{"formula": "cubic copper(I) tetracyanoborate (CuBC4N4)", "sg": "P-43m, cubic", "xc": "SCAN", "remark": "doubtful: it includes the strain energy of another functional's geometry", "formation energy per atom [eV/atom]": 0.20}
{"formula": "hexagonal iron monostannide (FeSn)", "sg": "P6/mmm, hexagonal", "xc": "DFT-LDA", "formation energy per atom [eV/atom]": -0.06}
{"formula": "BaSrScFeO6", "sg": "F-43m", "xc": "r²SCAN", "formation energy per atom [eV/atom]": -2.77}
{"formula": "tetragonal TiNi2Al5", "sg": "I4/mmm, tetragonal", "xc": "SCAN", "remark": "doubtful: it includes the strain energy of another functional's geometry", "formation energy per atom [eV/atom]": -0.62}
{"formula": "triclinic Ta2Nb2Ru5Co", "sg": "P-1, triclinic", "xc": "HSE", "remark": "doubtful: it includes the strain energy of another functional's geometry", "formation energy per atom [eV/atom]": -0.36}
{"formula": "rhombohedral YNiAl4Sn2", "sg": "R-3m, rhombohedral", "xc": "mBEEF", "remark": "doubtful: it includes the strain energy of another functional's geometry", "formation energy per atom [eV/atom]": -0.39}
{"formula": "tetragonal Fe2Ni12InGa", "sg": "I4/mmm, tetragonal", "xc": "GGA-PBEsol", "formation energy per atom [eV/atom]": -0.13}
{"formula": "La2CoIr3B4C2", "sg": "C222", "xc": "SevenNet-l3i5 (machine-learned potential)", "formation energy per atom [eV/atom]": -0.55}